Computed values

With RPBE//r2SCAN+rVV10, we obtain for the etch reaction LaCl3(s) + Hhfac(g) → LaCl2(hfac)(g) + HCl(g) of bulk crystalline LaCl3 (P63/m) (remark: only r2SCAN+rVV10 has a lab check's verdict) a ΔE_rxn per atom removed (overall reaction) of 1.08 eV.
With RPBE//r2SCAN+rVV10, we obtain for the reaction Zn* + 2 F* + 2 THF(g) → Zn vacancy + ZnF2(THF)2(g) at a top Zn atom (originally bonded to 4 F and 1 O) on fluorinated wurtzite ZnO(10-10), with 11.9 F per nm² (1.34 nm² cell) (remark: not checked against measurements; the surface is metastable, as it has a lower form) a ΔE_rxn per atom removed (overall reaction) of 0.74 eV.
With r2SCAN+rVV10, we obtain for the reaction Zr* + 4 F* + CH4(g) → Zr vacancy + ZrF3(CH3)(g) + HF(g) at a top Zr atom (originally bonded to 6 F) on β-phase ZrF4(100) (1.54 nm² surface cell) (remark: this method missed its lab check on which materials etch) a ΔE_rxn per atom removed (overall reaction) of 5.84 eV.
Calculations on the etch reaction ZrF4(s) + 2 HI(g) → ZrF2I2(g) + 2 HF(g) of bulk crystalline ZrF4 (C2/c) with RPBE//r2SCAN+rVV10 (remark: only r2SCAN+rVV10 has a lab check's verdict) yield a ΔE_rxn per atom removed (overall reaction) of 1.09 eV.
With RPBE//r2SCAN+rVV10, we obtain for the etch reaction HfF4(s) + 2 PEt3(g) → HfF4(PEt3)2(g) of bulk HfF4 (C2/c) (remark: only r2SCAN+rVV10 has a lab check's verdict) a ΔE_rxn per atom removed (overall reaction) of -0.20 eV.
With rev-vdW-DF2//r2SCAN+rVV10, we obtain for the reaction Y* + 3 F* + 2 NH3(g) → Y vacancy + YF3(NH3)2(g) at a top Y atom (originally bonded to 8 F) on YF3 surface with (010) orientation (1.66 nm² surface cell) (remark: not checked against measurements) a ΔE_rxn per atom removed (overall reaction) of 3.32 eV.
With RPBE//r2SCAN+rVV10, we obtain for the reaction Al* + 3 HCl(g) + 2 pyridine(g) → Al vacancy holding 3 H + AlCl3(py)2(g) (py = pyridine) at a top Al atom (originally bonded to 3 O) on bare (0001) face of alpha-phase Al2O3 (1.37 nm² surface cell) (remark: not checked against measurements) a ΔE_rxn per atom removed (overall reaction) of -2.76 eV.
Calculations on the reaction Hf* + 4 F* + 2 HNMe2(g) → Hf vacancy + HfF2(NMe2)2(g) + 2 HF(g) at a top Hf atom (originally bonded to already come out onto the surface, 6.3 Å from its site, and has 6 F) on fluorinated monoclinic HfO2(-111), with 18.3 F per nm² (in a rebuilt form of the surface, 1.31 nm² cell) with r2SCAN+rVV10 (remark: this method missed its lab check on which materials etch; the surface has many rebuilt forms, and lower ones may exist; the surface is metastable, as it has a lower form) yield a ΔE_rxn per atom removed (overall reaction) of 5.11 eV.
Calculations on the reaction Al* + 3 F* + 3 SiI4(g) → AlI3(g) + 3 SiFI3(g) at the added Al atom (originally bonded to 5 F) on α-AlF3(01-12) with a single AlF3 ad-unit (1.92 nm² surface cell) with HSE06-D3(BJ)//r2SCAN+rVV10 (remark: r2SCAN+rVV10 missed its lab check on which materials etch) yield a ΔE_rxn per atom removed (overall reaction) of 2.63 eV.
With HSE06-D3(BJ)//r2SCAN+rVV10, we obtain for the etch reaction MgO(s) + 2 CF3COOH(g) → Mg(CF3COO)2(g) + H2O(g) of bulk crystalline MgO (Fm-3m) (remark: only r2SCAN+rVV10 has a lab check's verdict) a ΔE_rxn per atom removed (overall reaction) of 1.22 eV.
With ωB97M-V//r2SCAN+rVV10, we obtain for the reaction Ni* + 2 Cl* + 2 Hdmae(g) → Ni vacancy + Ni(dmae)2(g) + 2 HCl(g) (dmae = 2-dimethylaminoethoxide) at a top Ni atom (originally bonded to 5 Cl) on NiCl2 surface with (10-14) orientation (1.44 nm² surface cell) (remark: r2SCAN+rVV10 missed its lab check on which materials etch; another spin state is close in energy) a ΔE_rxn per atom removed (overall reaction) of 3.29 eV.
With HSE06-D3(BJ)//r2SCAN+rVV10, we obtain for the etch reaction ScF3(s) + 2 NH3(g) → ScF3(NH3)2(g) of bulk crystalline ScF3 (Pm-3m) (remark: only r2SCAN+rVV10 has a lab check's verdict) a ΔE_rxn per atom removed (overall reaction) of 1.19 eV.
Calculations on the reaction Ga* + 3 F* + Al(CH3)3(g) → GaF2(CH3)(g) + AlF(CH3)2(g) at the added Ga atom (originally bonded to 6 F) on GaF3(01-12) with one added GaF3 unit (2.01 nm² cell) with HSE06-D3(BJ)//r2SCAN+rVV10 (remark: r2SCAN+rVV10 missed its lab check on which materials etch) yield a ΔE_rxn per atom removed (overall reaction) of 0.90 eV.
Calculations on the etch reaction LaF3(s) + 3 HCl(g) → LaCl3(g) + 3 HF(g) of bulk crystalline LaF3 (P-3c1) with ωB97M-V//r2SCAN+rVV10 (remark: only r2SCAN+rVV10 has a lab check's verdict) yield a ΔE_rxn per atom removed (overall reaction) of 4.87 eV.
Calculations on the etch reaction ZnF2(s) + HCOOH(g) → ZnF(HCOO)(g) + HF(g) of bulk ZnF2 (P42/mnm) with RPBE//r2SCAN+rVV10 (remark: only r2SCAN+rVV10 has a lab check's verdict) yield a ΔE_rxn per atom removed (overall reaction) of 1.25 eV.
Calculations on the etch reaction Cu(s) + 2 HCl(g) + 2 PMe3(g) → CuCl2(PMe3)2(g) + H2(g) of bulk copper (Fm-3m) with r2SCAN+rVV10 yield a ΔE_rxn per atom removed (overall reaction) of -1.58 eV.
With r2SCAN+rVV10, we obtain for the reaction Ga* + 3 F* + H2(g) → Ga vacancy + GaHF2(g) + HF(g) at a top Ga atom (originally bonded to 3 F and 2 O) on fluorinated β-Ga2O3 (010) surface with an F coverage of 11.6 nm⁻² (1.37 nm² surface cell) (remark: this method missed its lab check on which materials etch; the surface is metastable, as it has a lower form) a ΔE_rxn per atom removed (overall reaction) of 5.29 eV.
With ωB97M-V//r2SCAN+rVV10, we obtain for the reaction Hf* + 4 Cl* + DME(g) → Hf vacancy + HfCl4(DME)(g) (DME = 1,2-dimethoxyethane) at a top Hf atom (originally bonded to 4 O and 3 Cl) on chlorinated monoclinic HfO2(-111), with 9.2 Cl per nm² (1.31 nm² cell) (remark: not checked against measurements; includes the strain of a crowded layer; may include a rearrangement of the surface) a ΔE_rxn per atom removed (overall reaction) of 0.28 eV.
With r2SCAN+rVV10, we obtain for the reaction In* + 3 F* + Sn(acac)2(g) → In vacancy + InF2(acac)(g) + SnF(acac)(g) at a top In atom (originally bonded to 6 F) on InF3 surface with (01-12) orientation (1.17 nm² surface cell) (remark: this method missed its lab check on which materials etch) a ΔE_rxn per atom removed (overall reaction) of 3.90 eV.
Calculations on the reaction Y* + 3 F* + 2 SiCl4(g) → Y vacancy + YFCl2(g) + 2 SiFCl3(g) at a top Y atom (originally bonded to 3 O and 3 F) on fluorinated (111) surface of cubic bixbyite Y2O3, 3.1 F atoms/nm² (1.94 nm² surface cell) with HSE06-D3(BJ)//r2SCAN+rVV10 (remark: r2SCAN+rVV10 missed its lab check on which materials etch) yield a ΔE_rxn per atom removed (overall reaction) of 7.60 eV.
Calculations on the etch reaction 1/2 In2O3(s) + 3 HCl(g) + 2 CO(g) → InCl3(CO)2(g) + 1.5 H2O(g) of bulk crystalline In2O3 (Ia-3) with rev-vdW-DF2//r2SCAN+rVV10 (remark: only r2SCAN+rVV10 has a lab check's verdict) yield a ΔE_rxn per atom removed (overall reaction) of -0.90 eV.
With RPBE//r2SCAN+rVV10, we obtain for the etch reaction Ru(s) + 3 Hacac(g) → Ru(acac)3(g) + 1.5 H2(g) of bulk ruthenium (P63/mmc) (remark: only r2SCAN+rVV10 has a lab check's verdict) a ΔE_rxn per atom removed (overall reaction) of 1.62 eV.
Calculations on the reaction Mg* + 2 F* + Ga(NMe2)3(g) → Mg vacancy + MgF(NMe2)(g) + GaF(NMe2)2(g) at a top Mg atom (originally bonded to 5 F) on MgF2 surface with (110) orientation (1.58 nm² surface cell) with RPBE//r2SCAN+rVV10 (remark: r2SCAN+rVV10 missed its lab check on which materials etch) yield a ΔE_rxn per atom removed (overall reaction) of 4.89 eV.
Calculations on the reaction Sr* + 2 F* + pyridine(g) → Sr vacancy + SrF2(py)(g) (py = pyridine) at a top Sr atom (originally bonded to 7 F) on SrF2 surface with (111) orientation (1.29 nm² surface cell) with ωB97M-V//r2SCAN+rVV10 (remark: not checked against measurements) yield a ΔE_rxn per atom removed (overall reaction) of 5.91 eV.